DFT-r2SCAN gives Na5PrW4O16 in P2/m (remark: 4f moments left out) a net magnetic moment μ of 0.0 μB per atom.

r²SCAN+rVV10 predicts that Pt2GaAl3 in Pn-3m has a net magnetic moment μ of 0.0 μB per atom.

DFT-r2SCAN predicts that Be₂AlCN in R3m has a net magnetic moment μ of 0.0 μB per atom.

r²SCAN+rVV10 predicts that the barium arsenide BaAs in Fm-3m (remark: the magnetic order is undecided) has a net magnetic moment μ of 0.5 μB per atom.